reaction dmap* → CH3N(CH3)CH2C(CH3)O* + H* on Si-terminated NiSi2(111), dmap: 1-dimethylamino-2-propoxide by r2SCAN+rVV10//rev-vdW-DF2 (remark: not checked against measurements) -> reaction energy (each species adsorbed separately) 0.63 eV